Computed values

| crystal | symmetry | experiment | functional | formation energy per atom [eV/atom] |
|---|---|---|---|---|
| NaZr4(CN2)2N4 | P-6m2 | - | r²SCAN | -1.06 |
| ZrSnO3 | P21/c | - | HSE | -2.63 |
| CsBaSr2Mg7Al9N16 | P1 | - | r²SCAN | -1.19 |
| Mg2ZnBeTe4 | Pmn21 | - | r2SCAN+rVV10 | -0.73 |
| TiTcSb | F-43m | - | r²SCAN | -0.16 |
| ReB2-type tungsten diboride | - | - | r²SCAN | -0.37 |
| Hf5Ta2N10 | C2/m | - | r²SCAN | -1.54 |
| Mg3In28CrN32 | P3m1 | - | r2SCANh | -0.16 |
| CuRu2O6 | P-1 | - | r2SCAN+U | -1.01 |
| Ti2Nb2N5 | Cmcm | - | GGA-PBEsol | -1.42 |
| Co3Ni2Ir | Amm2 | - | r²SCAN | -0.01 |
| Ba3(O2)7 | Cmmm | - | GGA-PBEsol | -1.08 |
| Ni2BeSi | Pmn21 | - | r²SCAN | -0.46 |
| NaSiBO4 | Pca21 | - | r²SCAN | -2.66 |
| Lu5Sc5Ir8Si20 | Amm2 | - | r²SCAN | -0.89 |
| Cs2BaSiO4 | P213 | - | r²SCAN | -2.60 |
| SrZn2Si2 | I4/mmm | - | r²SCAN | -0.36 |
| KSr2Ni5Ge5 | P4/nmm | - | GGA-PBEsol | -0.46 |
| ScNb3O6 | P6322 | - | r²SCAN | -2.95 |
| CsSr3Nb8O16 | Pm | - | r²SCAN | -2.78 |
| TlBi4Sb3I22 | P-1 | - | r²SCAN | -0.47 |
| HfZr3O | Pm-3m | - | r2SCAN+rVV10 | -1.21 |
| Mg2HfTiN4 | C2/c | - | r2SCAN+rVV10 | -1.66 |
| B20 PdAl | - | PdAl (phase not stated): formation enthalpy = -180 kJ/mol | r²SCAN | -0.93 |